First-principles data

Within hybrid DFT (HSE06), an Al atom occupying a Zn lattice site (Al_{Zn}) (site 2 of 2) in Zn4Rh5Mg in P4/mmm, #123 (site fraction 1/16) (remark: doubtful: the average over energy may be far from the value at the Fermi level itself, and can even change the other way) is found to have an electronic DOS in a window of about ±0.4 eV centered on the Fermi energy of 0.347 states/eV per atom.
The (110) surface of CsRb4Br5 in I4/mmm (13.9 Å film) was studied in DFT (r2SCAN), where its electron affinity χ equals 1.13 eV.
Within PET-OMAD-S+D3(BJ) (machine-learned potential), Al2AgLiS4 in I-4, #82 is found to have a bulk elastic modulus of 62 GPa.
GeTe in R-3m, #166 was studied in hybrid DFT (HSE06), where its electronic DOS in a window of about ±0.4 eV centered on the Fermi energy equals 0.060 states/eV per atom.
A neutral missing In atom (v_{In}) (site 1 of 5) in AlIn5As2Sb4 in P1, #1 (supercell of 36 atoms) was studied in hybrid DFT (HSE06), where its computed widest band gap in the vicinity of the Fermi level equals 0.433 eV and its computed highest occupied to lowest unoccupied eigenvalue gap equals 0.000 eV.
Within PET-MAD-S 1.6+D3(BJ) (machine-learned potential), In3AlGaBP6 in Cm, #8 is found to have a bulk elastic modulus of 81 GPa.
Within hybrid DFT (HSE06), CuHf2Ge2(001) surface in C2/m, #12 (8.6-Å-thick slab) is found to have an electronic DOS in a window of about ±0.2 eV centered on the Fermi energy of 0.356 states/eV per atom.
CuAuNi2 in I-4m2, #119 was studied in hybrid DFT (HSE06), where its computed band-gap energy equals 0.00 eV.
Within r²SCAN+rVV10, 1T-SiTe2 is found to have an a of 3.783 Å and a unit-cell parameter c of 6.758 Å.
Within revTPSS, V3Ir5 in Amm2 (remark: doubtful: it includes the strain energy of another functional's geometry) is found to have an E_f of -0.49 eV per atom.
Ag5SrSe4(100) surface in Immm, #71 (8.4-Å-thick slab) was studied in DFT-PBEsol, where its surface formation energy equals 0.45 J/m2.
A neutral missing B atom (v_{B}) in CuScB in Cmcm, #63 (supercell of 30 atoms) was studied in DFT-PBEsol, where its electronic DOS in a window of about ±0.4 eV centered on the Fermi energy equals 0.416 states/eV per atom.
Within vdW-DF, an In atom occupying a Ga lattice site (In_{Ga}) in GaPd2RhSc4 in R-3m, #166 (site fraction 1/4) (remark: doubtful: it includes the strain energy of another functional's geometry) is found to have a substitutional energy of 0.57 eV.
Within DFT (r2SCAN), a Ta atom occupying a Hf lattice site (Ta_{Hf}) in MnCr3Hf2 in R-3m, #166 (site fraction 1/8) is found to have an a of 4.946 Å, a unit-cell parameter c of 12.12 Å, a mean dopant–neighbour distance over the 16 closest atoms of 2.920 Å and a change in cell volume per atom of -0.881 %.
Pt4Ni3Sn in I4/mmm was studied in PBEsol+SOC, where its total magnetic moment per atom equals 0.21 μB/atom.
Within vdW-DF2, scheelite-type MoCaO4(101) surface in I41/a, #88 (4.7-Å-thick slab) is found to have an ionization potential (IP) of 7.60 eV.